Simulation summary

Crystal, Space group, Case, Method, Remark, Result
RuCu3Al6, "P3m1, trigonal", "indium incorporated on the aluminum sublattice (InAl) (site 1 of 6), 1 out of 18", DFT (PBEsol), -, electronic DOS in a window of about ±0.4 eV centered on the Fermi energy 0.219 states/eV per atom
Sn5GeSe12, "C2, monoclinic", -, r2SCAN meta-GGA, -, electron band mass 0.25 mₑ
WMn2, "Fd-3m, cubic", "titanium incorporated on the manganese sublattice (TiMn), 1 out of 16", DFT (PBEsol), -, energy of substitution 0.62 eV
Au4SiGeO6, "P1, triclinic", -, evGW0@PBEsol, -, computed E_g 2.14 eV
LaAlGeO5, "C2/c, monoclinic", "nitrogen incorporated on the oxygen sublattice (NO) (3-fold site), 1 out of 20", DFT (PBEsol), -, total spin moment per cell 1 μB; max. atomic spin moment m_s 0.626 μB
TiVW, P4/nmm, "(100) surface, 7.7 Å film", r2SCAN meta-GGA, -, electronic DOS in a window of about ±0.2 eV centered on the Fermi energy 0.925 states/eV per atom
B20 NiSi, P213, "Au substituting for Si, 1 in 16", mBEEF, doubtful: it includes the strain energy of another functional's geometry, energy of substitution -0.46 eV
Cu7Sn, Fm-3m, "neutral Cu-on-Sn antisite, 32-atom cell, Sn-rich", DFT (PBEsol), -, formation energy E_f -0.18 eV
PtPdAgGa, "P4mm, tetragonal", -, PET-OMAD-S (machine-learned potential), -, C44 68.98 GPa; ν (Hill average) 0.347
Nb3V, "Fm-3m, cubic", "neutral missing niobium atom (Va_Nb) (next to 8 Nb), vanadium-rich, 32 atoms/cell", PET-MAD-S 1.6 (machine-learned potential), -, formation energy E_f 2.18 eV
Hf3Nb3TiC7, "Cm, monoclinic", "neutral missing niobium atom (VNb) (site 2 of 3), periodic cell with 42 atoms", r2SCAN meta-GGA, -, average nearest-neighbor outward relaxation at the defect site 0.078 angstrom; maximum host-atom displacement 0.098 angstrom
hexagonal close-packed Al, -, "substitutional gallium (GaAl), 1 out of 48", r2SCAN-L, doubtful: it includes the strain energy of another functional's geometry, energy of substitution 0.29 eV
Rb2NiCl5, I4mm, "Ba substituting for Rb, 1 in 8", WC, -, total spin moment per cell 5 μB; max. atomic spin moment m_s 1.082 μB
KTlS, "P21/m, monoclinic", -, HSE06 hybrid DFT, -, mean atomic volume 32.5 Å^3/atom
LaSeO3F, "P21/m, monoclinic", "(0 0 1) surface plane, film 20.1 angstroms in thickness", r2SCAN meta-GGA, -, surface formation energy 0.59 J/m2
MnFe5Co6, "Immm, orthorhombic", "neutral antisite manganese on the cobalt sublattice (MnCo) (next to 6 Fe and 2 Mn), periodic cell with 24 atoms", r2SCAN+rVV10, -, electronic DOS in a window of about ±0.4 eV centered on the Fermi energy 0.340 states/eV per atom; spin polarisation of the electronic states near the Fermi level -18.11 %; total spin moment per cell 58.12 μB; max. atomic spin moment m_s 3.408 μB
ZrTiN2H2, "P4mm, tetragonal", -, r2SCAN meta-GGA, -, mean atomic volume 10.6 Å^3/atom
MnFe2Ni4Ga, "Amm2, orthorhombic", -, PET-OMat-S (machine-learned potential), doubtful: the cell and its end members may not have kept one structure, excess enthalpy over a mechanical mixture of P-6m2 MnFe6Ga and P-6m2 MnNi6Ga -1.414 meV per atom
InGaPSb, "Pmm2, orthorhombic", "neutral antisite antimony on the gallium sublattice (SbGa) (next to 2 P and 2 Sb), 32 atoms per supercell, pure elements as reference", r2SCAN+SOC, doubtful: it includes the strain energy of another functional's geometry, formation energy E_f 1.62 eV
AgZnPO4, "I-4, tetragonal", "(1 0 0) surface plane, film 12.8 angstroms in thickness", SCAN+rVV10, -, electron affinity χ 4.85 eV
FrCdI3, "C2/m, monoclinic", -, r2SCAN+D3(BJ)-ATM, -, mean atomic volume 47.6 Å^3/atom
Y4Rh3Au, "P4/mmm, tetragonal", "hafnium incorporated on the yttrium sublattice (HfY) (13-fold site), 1 out of 16", r2SCAN meta-GGA, -, electronic DOS in a window of about ±0.4 eV centered on the Fermi energy 0.526 states/eV per atom
BaIrP, "P213, cubic", "selenium incorporated on the phosphorus sublattice (SeP), 1 out of 8", HSE06 hybrid DFT, -, energy of substitution 0.20 eV
Heusler FeCo2Ga, -, "germanium incorporated on the gallium sublattice (GeGa), 1 out of 8", BEEF-vdW, -, electronic DOS in a window of about ±0.4 eV centered on the Fermi energy 0.453 states/eV per atom; spin polarisation of the electronic states near the Fermi level -10.78 %; total spin moment per cell 40.98 μB; max. atomic spin moment m_s 2.779 μB